Computed values

## tetragonal P42/nmc Hf0.5Zr0.5O2 with Sc substituting 12.5% of the cation sites and charge-compensating vacancies on 3.12% of the O sites, film constrained in plane to the (111) net of the polar phase, biaxially strained by -2%, own lowest-energy orientation, alloy modeled by one Hf14Zr14Sc4O62 SQS
LDA results
remark: the same calculation in r2SCAN+rVV10 missed its lab check
εr^S (static, mean): 31.2
out-of-plane static dielectric constant (constant strain, fourfold axis ~55° from the surface normal): 36.4
smallest principal static relative permittivity, strain-clamped: 23.2
intermediate principal component of the static permittivity tensor (clamped): 28.8
largest eigenvalue of the static dielectric tensor at fixed strain: 41.5

## baddeleyite-type (P21/c) HfO2 with Sn substituting 6.25% of the cations and uncompensated vacancies on 3.12% of the O sites, 0 GPa, Hf30Sn2O62 quasirandom supercell, single configuration
HSE results
remark: not checked against measurements
εr^S (static, mean): 18.0
direction-averaged optical permittivity: 4.44
smallest principal static relative permittivity, strain-clamped: 15.7
intermediate principal component of the static permittivity tensor (clamped): 18.3
largest eigenvalue of the static dielectric tensor at fixed strain: 19.9

## tetragonal P42/nmc Hf0.5Zr0.5O2 with Mg substituting 6.25% of the cation sites and charge-compensating vacancies on 3.12% of the O sites, film constrained in plane to the (111) net of the polar phase, biaxially strained by 0%, own lowest-energy orientation, alloy modeled by one Hf15Zr15Mg2O62 SQS
r²SCAN+rVV10 results
remark: this method missed its lab check; the tetragonal cell is distorted, and is tetragonal only on average
εr^S (static, mean): 31.9
out-of-plane static dielectric constant (constant strain, fourfold axis ~55° from the surface normal): 31.1
smallest principal static relative permittivity, strain-clamped: 20.5
intermediate principal component of the static permittivity tensor (clamped): 33.7
largest eigenvalue of the static dielectric tensor at fixed strain: 41.4

## tetragonal P42/nmc Hf0.5Zr0.5O2 co-doped with Ta on 3.12% of cation sites and N on 1.56% of anion sites, 0 GPa, Zr16Hf15TaO63N quasirandom supercell, single configuration
GGA-PBEsol results
remark: the same calculation in r2SCAN+rVV10 missed its lab check; functionals disagree widely
εr^S (static, mean): 69.5
smallest principal static relative permittivity, strain-clamped: 19.5
intermediate principal component of the static permittivity tensor (clamped): 84.6
largest eigenvalue of the static dielectric tensor at fixed strain: 104.5

## t-phase (P42/nmc) ZrO2 with 12.5% Si substitution on the cation sublattice in a clustered, adjacent-site configuration, fully relaxed Zr28Si4O64 supercell
r²SCAN+rVV10 results
remark: this method missed its lab check; the tetragonal cell is distorted, and is tetragonal only on average
εr^S (static, mean): 33.4
smallest principal static relative permittivity, strain-clamped: 20.6
intermediate principal component of the static permittivity tensor (clamped): 35.8
largest eigenvalue of the static dielectric tensor at fixed strain: 43.8

## t-phase ZrO2 (space group P42/nmc) with 3.12 cation% Zn and 3.12 cation% W, 0 GPa, Zr30ZnWO64 quasirandom supercell, single configuration
HSE results
remark: the same calculation in r2SCAN+rVV10 missed its lab check; the tetragonal cell is distorted, and is tetragonal only on average
εr^S (static, mean): 58.8
smallest principal static relative permittivity, strain-clamped: 19.1
intermediate principal component of the static permittivity tensor (clamped): 73.8
largest eigenvalue of the static dielectric tensor at fixed strain: 83.6

## charge-compensated V-doped monoclinic HfO2 (P21/c) with V on 12.5% of the metal sites and metal vacancies on 3.12% of the metal sites, 0 GPa, Hf27V4O64 quasirandom supercell, single configuration
GGA-PBEsol results
εr^S (static, mean): 20.6
smallest principal static relative permittivity, strain-clamped: 17.0
intermediate principal component of the static permittivity tensor (clamped): 21.5
largest eigenvalue of the static dielectric tensor at fixed strain: 23.3

## tetragonal P42/nmc Hf0.5Zr0.5O2 with Sc substituting 12.5% of the cation sites and charge-compensating vacancies on 3.12% of the O sites, 0 GPa, Hf14Zr14Sc4O62 quasirandom supercell, single configuration
LDA results
remark: the same calculation in r2SCAN+rVV10 missed its lab check
εr^S (static, mean): 35.8
smallest principal static relative permittivity, strain-clamped: 22.0
intermediate principal component of the static permittivity tensor (clamped): 40.2
largest eigenvalue of the static dielectric tensor at fixed strain: 45.2

## 16-formula-unit anatase TiO2 cell containing 2 B_Ti and 1 oxygen vacancy (V_O), lowest-energy config. found, stress = 0, SG P-1, ideal anatase axes, a ≤ b, single domain, const. strain, T = 0 K
LDA results
remark: the same calculation in r2SCAN+rVV10 missed its lab check
average static dielectric constant: 30.7
static dielectric constant along a: 36.2
b-axis static dielectric constant: 34.1
static k value in the c direction: 21.6

## Y,H-codoped monoclinic Hf0.5Zr0.5O2 (P21/c) with Y on 3.12% of cation sites and H on 1.56% of anion sites, 0 GPa, Zr16Hf15YO63H quasirandom supercell, single configuration
LDA results
εr^S (static, mean): 18.2
smallest principal static relative permittivity, strain-clamped: 15.0
intermediate principal component of the static permittivity tensor (clamped): 19.0
largest eigenvalue of the static dielectric tensor at fixed strain: 20.7

## tetragonal P42/nmc Hf0.5Zr0.5O2, film constrained in plane to the (111) net of the polar phase, biaxially strained by -3%, own lowest-energy orientation, alloy modeled by one Hf16Zr16O64 SQS
r²SCAN results
remark: the same calculation in r2SCAN+rVV10 missed its lab check; the tetragonal cell is distorted, and is tetragonal only on average
εr^S (static, mean): 21.3
out-of-plane static dielectric constant (constant strain, fourfold axis ~55° from the surface normal): 12.6
smallest principal static relative permittivity, strain-clamped: 12.3
intermediate principal component of the static permittivity tensor (clamped): 17.1
largest eigenvalue of the static dielectric tensor at fixed strain: 34.5

## HfO2:Lu,Ta (6.25 and 6.25 cat%, respectively) in the monoclinic P21/c phase, 0 GPa, Hf28Lu2Ta2O64 quasirandom supercell, single configuration
r²SCAN+rVV10 results
εr^S (static, mean): 17.7
smallest principal static relative permittivity, strain-clamped: 14.4
intermediate principal component of the static permittivity tensor (clamped): 18.6
largest eigenvalue of the static dielectric tensor at fixed strain: 20.2